Calculated properties

Q: What does DFT (r2SCAN) give for ordered HfTa₀.₅Nb₁.₅N₃ [R32]?
A: The average DOS within approximately ±0.4 eV of the Fermi level is 0.310 states/eV per atom.

Task: estimate the DFT (PBEsol) result for Cd5Sn3Se8 [R-3m] (+3% biaxial strain in the (0001) plane, other dimensions held).
Answer: average DOS within approximately ±0.4 eV of the Fermi level 0.155 states/eV per atom, ΔE vs. the undeformed cell 18.13 meV/atom and mean biaxial stress (tension positive) 3.825 GPa

Task: estimate the r2SCAN+D3(BJ) result for TaPt₂Se₂S₃Te [Cm].
Answer: average DOS within approximately ±0.4 eV of the Fermi level 0.249 states/eV per atom, ω_max(Γ) of the simulation cell 384.1 cm⁻¹ and ΔE_mix vs. Cm TaPt₂Se₅Te and Cm TaPt₂S₅Te -29.90 meV/atom

Task: estimate the DFT (PBEsol) result for Sr₂CaPt₃Si₆ [C2/m].
Answer: average DOS within approximately ±0.4 eV of the Fermi level 0.321 states/eV per atom

Task: estimate the vdW-DF-cx result for ordered Ru₃ZnSi₀.₅Ge₁.₅ [I4mm].
Answer: average DOS within approximately ±0.4 eV of the Fermi level 0.644 states/eV per atom

Task: estimate the DFT (LDA) result for SnIn₄Te₇ [P3̄m1] (at the lattice parameters of SnSb₄Te₇).
Answer: average DOS within approximately ±0.4 eV of the Fermi level 0.408 states/eV per atom

Q: What does DFT (PBEsol) give for LaNiSi [Fdd2]?
A: The average DOS within approximately ±0.4 eV of the Fermi level is 0.789 states/eV per atom.

Q: What does optB86b-vdW give for MgPd₂Sb [Immm]?
A: The average DOS within approximately ±0.4 eV of the Fermi level is 0.323 states/eV per atom.